Simulation summary

## bare θ-TaN(0001), ending in Ta, C atom (in C4H12NSi; bonded to 3 H and N; C-N 1.46 Å) of reacted SiMe2(NMe2)2 (split into C4H12NSi (on Ta) and C2H6N (on Ta)), surface coverage 1.12 nm⁻²
RPBE ΔSCF on r2SCAN+rVV10 geometries results
remark: its lab check passed, but had no case like this; the surface is metastable, as it has a lower form; other products may be lower
E_B(C 1s) (E_F = 0, calibrated to one experimental line): 285.68 eV